{"compound": "CoPtNi2 (110) surface", "space_group": "P4mm", "system": "7.4 Å film", "method": "HSE06", "vacuum work function [eV]": 4.74}
{"compound": "Heusler HfNi2Al (110) surface", "space_group": "Fm-3m", "system": "8.5 Å film", "method": "HSE12s+SOC", "vacuum work function [eV]": 4.00}
{"compound": "Rh4Ni (100) surface", "space_group": "I4/m", "system": "8.8 Å film", "method": "HSEsol", "vacuum work function [eV]": 4.83}
{"compound": "Pd4AgO8 (110) surface", "space_group": "C2/m", "system": "15.6 Å film", "method": "AM05", "vacuum work function [eV]": 6.34}
{"compound": "Cu5Sb", "system": "film with its surfaces parallel to the (010) planes, about 8 Å thick", "method": "PBEsol", "vacuum work function [eV]": 4.49}
{"compound": "MoCo2Al (110) surface", "space_group": "P4/mmm", "system": "3.8 Å film", "method": "r2SCAN", "vacuum work function [eV]": 4.60}
{"compound": "WPt3 (100) surface", "space_group": "Pmmn", "system": "4.5 Å film", "method": "optB88-vdW", "vacuum work function [eV]": 5.67}
{"compound": "Ta5Ni8 (10-11) surface", "space_group": "R-3m", "system": "12.2 Å film", "method": "r2SCAN+rVV10", "vacuum work function [eV]": 4.66}